{"formula": "trigonal Bi2S", "sg": "P-3m1", "xc": "r²SCAN", "magnetic moment [μB per atom]": 0.00}
{"formula": "rhombohedral BeRu7Ti6", "sg": "R-3", "case": "(01-12)-oriented surface", "xc": "r²SCAN", "surface formation energy [J/m²]": 2.99}
{"formula": "LiSn2O3(OH)3", "sg": "P1", "xc": "r²SCAN+rVV10", "mass density [g/cm3]": 4.77, "energy of cohesion [eV atom⁻¹]": 4.36}
{"formula": "trigonal Ti15BaC12S6", "sg": "P-31m", "xc": "r²SCAN", "volume per atom [Å³/atom]": 13.4}
{"formula": "cubic HfSc3N4", "sg": "Pm-3m", "xc": "r²SCAN", "bulk modulus B [GPa]": 234}
{"formula": "orthorhombic HfAs2O5", "sg": "Pbcn", "case": "(001)-oriented surface", "xc": "r²SCAN", "surface formation energy [J/m²]": 0.43}
{"formula": "monoclinic AlCuLiBS4", "sg": "Pc", "xc": "r²SCAN", "bulk modulus B [GPa]": 78}
{"formula": "orthorhombic Ga6Sr5O14", "sg": "Cmc21", "xc": "r²SCAN", "shear modulus [GPa]": 25, "Young's modulus E [GPa]": 68}
{"formula": "monoclinic Mg15Te4Se11", "sg": "P21", "xc": "r²SCAN", "volume per atom [Å³/atom]": 28.1}
{"formula": "tetragonal Nb2Na2As2O", "sg": "I4/mmm", "xc": "PBEsol", "bulk modulus B [GPa]": 74}
{"formula": "trigonal GdO", "sg": "P3m1", "xc": "r²SCAN+rVV10", "shear modulus [GPa]": 39, "Young's modulus E [GPa]": 104}
{"formula": "monoclinic Co2CaO4", "sg": "P2/m", "xc": "r²SCAN+rVV10", "volume per atom [Å³/atom]": 10.5}
{"formula": "tetragonal Mg2TeSe", "sg": "I-42d", "xc": "HSE06", "calculated band-gap energy [eV]": 3.27}
{"formula": "orthorhombic Sn2GeO6", "sg": "Pbcn", "xc": "r²SCAN", "mass density [g/cm3]": 6.87, "decomposition energy (negative if stable) [meV/atom]": 49, "energy of cohesion [eV atom⁻¹]": 4.85}
{"formula": "orthorhombic GaSbO4", "sg": "Pnc2", "xc": "r²SCAN+rVV10", "E_f [eV atom⁻¹]": -1.85}
{"formula": "monoclinic Al4Lu2Ba6O15", "sg": "P2/c", "xc": "r²SCAN", "E_f [eV atom⁻¹]": -3.33}
{"formula": "monoclinic MgRuS2O8", "sg": "C2/m", "xc": "HSEsol", "calculated Eg^dir [eV]": 3.47, "calculated band gap in the presence of spin-orbit coupling [eV]": 3.43, "mass density [g/cm3]": 4.04, "decomposition energy (negative if stable) [meV/atom]": 47}
{"formula": "tetragonal VIn5Hg2K8Te16", "sg": "P-42m", "xc": "r²SCAN+rVV10", "volume per atom [Å³/atom]": 33.5}
{"formula": "trigonal Ti5NaO3", "sg": "P-3m1", "xc": "r²SCAN", "calculated band-gap energy [eV]": 0.00}
{"formula": "triclinic WNaO3", "sg": "P-1", "xc": "r²SCAN", "magnetic moment [μB per atom]": 0.00}
{"formula": "trigonal Y3SrSi8CN13", "sg": "P3", "xc": "HSE06", "calculated Eg^dir [eV]": 4.39, "calculated band gap in the presence of spin-orbit coupling [eV]": 4.38}
{"formula": "Sc3CH3F8", "sg": "Cm", "xc": "r²SCAN", "magnetic moment [μB per atom]": 0.00}
{"formula": "orthorhombic MnPrB4", "sg": "Pbam", "xc": "r²SCAN", "E_f [eV atom⁻¹]": -0.47}
{"formula": "trigonal Nb2HfC3", "sg": "P-3m1", "xc": "r²SCAN", "shear modulus [GPa]": 212, "Young's modulus E [GPa]": 511}
{"formula": "rhombohedral InPt2Li2", "sg": "R-3m", "case": "(0001)-oriented surface", "xc": "PET-MAD, on structures that it relaxed and DFT didn't", "remark": "on (0001), with the saddle 0.78 eV below the gas", "MLIP activation barrier Ea for CO2 dissociation from the gas phase at MLIP-optimized geometries [eV]": 0.00}
{"formula": "rhombohedral Tl2Se3", "sg": "R-3m", "xc": "r²SCAN+rVV10", "shear modulus [GPa]": 11, "Young's modulus E [GPa]": 31}
{"formula": "LaCo2B2", "sg": "I4/mmm", "case": "(001) surface", "xc": "r²SCAN", "remark": "on (001), nearest to B and La", "adsorption energy ΔE_ads of CH4 dissociated into neighboring fragments, calculated with r2SCAN [eV]": -0.54}
{"formula": "Ir2MnSi", "sg": "I4/mmm", "xc": "r²SCAN", "mass density [g/cm3]": 14.52, "decomposition energy (negative if stable) [meV/atom]": 79, "energy of cohesion [eV atom⁻¹]": 6.08, "DOS(EF) [per eV per atom]": 0.28}
{"formula": "Nb2O3", "sg": "C2/c", "xc": "r²SCAN", "magnetic moment [μB per atom]": 0.00}
{"formula": "monoclinic SnPO4", "sg": "P21/c", "xc": "r²SCAN", "mass density [g/cm3]": 4.40, "decomposition energy (negative if stable) [meV/atom]": -9, "energy of cohesion [eV atom⁻¹]": 5.14}
{"formula": "monoclinic Hf7AuSr16O32", "sg": "P2/m", "xc": "PBE0", "E_f [eV atom⁻¹]": -3.05}
{"formula": "pyrochlore Sm2Ge2O7", "xc": "HSE06", "remark": "4f levels left out", "calculated Eg^dir [eV]": 4.94, "calculated band gap in the presence of spin-orbit coupling [eV]": 4.76}